First-principles data

1. pristine (100) surface of TiN, reaction [C8H17O3P]H* + MoCl5 → [C8H17O3P]MoCl4* + HCl at a full inhibitor layer of octylphosphonic acid (bound by OctPO3H2 → PC8H18O3* + ½ H2; 5.0 per nm²), A = 1.78 nm², P = 10 Pa: transition-state theory on optB88-vdW//r²SCAN+rVV10 (remark: not checked against measurements; with estimated vibrations) E$_{a}$,des of the gaseous product at 400 °C (Arrhenius) 0.65 eV, log10[k$_{des}$(product) (s⁻¹)] at 400 °C 11.8
2. amorphous Al$_{2}$O$_{3}$ surface with an OH density of 7.2 nm⁻², reaction O-H* + SiMe2(C2H4CF3)(NMe2) → O-SiMe2(C2H4CF3)* + HNMe2 (SiMe2(C2H4CF3)(NMe2) = (dimethylamino)dimethyl(3,3,3-trifluoropropyl)silane), A = 1.11 nm², P = 10 Pa: transition-state theory on ωB97M-V//r²SCAN+rVV10 (remark: not checked against measurements; one patch of a glass that a learned potential made; the slab has a lower form) E$_{a}$,des of the gaseous product at 250 °C (Arrhenius) 0.67 eV, log10[k$_{des}$(product) (s⁻¹)] at 250 °C 10.7
3. Rh(111) (clean surface), reaction [C6H6N]* + HfCl4 → Cl* + [C6H6N]HfCl3 at a full inhibitor layer of aniline (bound by aniline → C6H6N* + ½ H2; 3.0 per nm²), A = 0.99 nm², P = 10 Pa: transition-state theory on r²SCAN+rVV10 (remark: not checked against measurements; r2SCAN+rVV10's magnetism here may be an artefact; the separated products may be too high; with estimated vibrations) E$_{a}$,des of the gaseous product at 250 °C (Arrhenius) 1.70 eV, log10(A$_{des}$ / s⁻¹) for the gaseous product at 250 °C 18.9, log10[k$_{des}$(product) (s⁻¹)] at 250 °C 2.6
4. Cu(111) (clean surface), reaction C4H11O3Si* + H2 → Si(nBu)(OH)3 + H* at a full inhibitor layer of butyltrihydroxysilane (bound by Si(nBu)(OH)3 → SiC4H11O3* + ½ H2; 5.4 per nm²), A = 1.48 nm², P = 10 Pa: transition-state theory on r²SCAN+rVV10 (remark: this method missed its lab check on layers' densities and losses; may be too slow, as its settled product isn't used; other bonds change too; the reference surface relaxed to a lower form) E$_{a}$,des of the gaseous product at 250 °C (Arrhenius) 1.46 eV, log10(A$_{des}$ / s⁻¹) for the gaseous product at 250 °C 22.1, log10[k$_{des}$(product) (s⁻¹)] at 250 °C 8.0
5. amorphous HfO$_{2}$ surface with an OH density of 6.7 nm⁻², reaction OH* + BuSH → SBu* + H2O (BuSH = butanethiol), A = 1.19 nm², P = 10 Pa: transition-state theory on ωB97M-V//r²SCAN+rVV10 (remark: not checked against measurements; one patch of a glass that a learned potential made) E$_{a}$,des of the gaseous product at 250 °C (Arrhenius) 0.90 eV, log10[k$_{des}$(product) (s⁻¹)] at 250 °C 7.8
6. W(110) (clean surface), reaction C8H20NSi* + H2 → SiMe2(nBu)(NMe2) + H* at a full inhibitor layer of butyl(dimethylamino)dimethylsilane (bound by SiMe2(nBu)(NMe2) → SiC8H20N* + ½ H2; 2.0 per nm²), A = 1.48 nm², P = 10 Pa: transition-state theory on r²SCAN+rVV10 (remark: this method missed its lab check on layers' densities and losses) E$_{a}$,des of the gaseous product at 250 °C (Arrhenius) 0.79 eV, log10(A$_{des}$ / s⁻¹) for the gaseous product at 250 °C 19.8, log10[k$_{des}$(product) (s⁻¹)] at 250 °C 12.3
7. amorphous MoO3 with 4.1 OH per nm² (a model of molybdenum's native oxide), carrying the product of Ru(chd)(CO)3 → Ru(chd)(CO)2* + CO, reaction Ru(chd)(CO)2* + H2 → Ru(chd)(CO)2(H2) (which leaves the surface), 1.46 nm² cell, gas at 10 Pa: transition-state theory on r²SCAN+rVV10 (remark: not checked against measurements; its electronic state is in doubt; one patch of a glass that a learned potential made; the precursor's own reaction is doubtful) E$_{a}$,des of the gaseous product at 250 °C (Arrhenius) 1.07 eV, log10(A$_{des}$ / s⁻¹) for the gaseous product at 250 °C 16.7, log10[k$_{des}$(product) (s⁻¹)] at 250 °C 6.4
8. methylated a-SiO$_{2}$ (SiOCH model) with 2.8 Si-CH$_{3}$ and 1.4 OH per nm², reaction [C7H18NO2Si]* + Ru(tmm)(CO)3 → [C7H18NO2Si]Ru(tmm)(CO)2* + CO (Ru(tmm)(CO)3 = tricarbonyl(trimethylenemethane)ruthenium) at a full inhibitor layer of (3-aminopropyl)triethoxysilane (bound by APTES + H* → SiC7H18NO2* + C2H6O; 0.7 per nm²), A = 1.45 nm², P = 10 Pa: transition-state theory on ωB97M-V//r²SCAN+rVV10 (remark: not checked against measurements; one patch of a glass that a learned potential made; the slab may have a lower form; with estimated vibrations) E$_{a}$,des of the gaseous product at 250 °C (Arrhenius) 0.17 eV, log10[k$_{des}$(product) (s⁻¹)] at 250 °C 12.4
9. bare Ru(0001), reaction C8H10N* + H2 → PhNMe2 + H* at a full inhibitor layer of N,N-dimethylaniline (bound by PhNMe2 → C8H10N* + ½ H2; 1.9 per nm²), 1.57 nm² cell, gas at 10 Pa: transition-state theory on r²SCAN+rVV10 (remark: this method missed its lab check on layers' densities and losses) E$_{a}$,des of the gaseous product at 250 °C (Arrhenius) 2.49 eV, log10(A$_{des}$ / s⁻¹) for the gaseous product at 250 °C 20.2, log10[k$_{des}$(product) (s⁻¹)] at 250 °C -3.7
10. amorphous Si$_{3}$N$_{4}$ with 4.3 NH$_{2}$ and 4.3 NH per 100 Å² of surface, reaction [C2H4S2]H* + Hf(NMe2)4 → [C2H4S2]Hf(NMe2)3* + HNMe2 (Hf(NMe2)4 = tetrakis(dimethylamido)hafnium) at a full inhibitor layer of 1,2-ethanedithiol (bound by ethanedithiol + NH2* → C2H5S2* + NH3; 3.4 per nm²), A = 1.16 nm², P = 10 Pa: transition-state theory on optB88-vdW//r²SCAN+rVV10 (remark: not checked against measurements; its edge-sharing tetrahedra may be unusually reactive; one patch of a glass that a learned potential made; the reference layer relaxed to a lower form; the slab has a lower form; with estimated vibrations) E$_{a}$,des of the gaseous product at 250 °C (Arrhenius) 0.72 eV, log10[k$_{des}$(product) (s⁻¹)] at 250 °C 12.0
11. bare Co(0001), reaction [C4H9S]* + MoCl5 → Cl* + [C4H9S]MoCl4 at a full inhibitor layer of butanethiol (bound by BuSH → C4H9S* + ½ H2; 6.1 per nm²), 1.47 nm² cell, gas at 10 Pa: transition-state theory on optB88-vdW//r²SCAN+rVV10 (remark: not checked against measurements; the separated products may be too high; with estimated vibrations) E$_{a}$,des of the gaseous product at 400 °C (Arrhenius) 0.88 eV, log10[k$_{des}$(product) (s⁻¹)] at 400 °C 13.1
12. dimerized Si(100)-(2×1) slab bearing one NH$_{2}$ per dimer along one side of the row and one H per dimer along the other, reaction N-H* + MoOCl4 → N-MoOCl3* + HCl, A = 1.18 nm², P = 10 Pa: transition-state theory on HSE06-D3(BJ)//r²SCAN+rVV10 (remark: not checked against measurements; the adsorbed by-product has given its proton to another atom) E$_{a}$,des of the gaseous product at 250 °C (Arrhenius) 1.19 eV, log10[k$_{des}$(product) (s⁻¹)] at 250 °C 5.5